Calculated properties

* 3C-carborundum, Ti-on-C substitution (Ti_{C}): DD-RSH-CAM (remark: a lower state may be missing; this method missed its lab check on levels) emission FWHM at room temperature for hole capture in charge state +1 0.32 eV